Computed values

According to HSE06, Cu2HfN2 [P-3m1] has a volume of 11.0 Å³ per atom.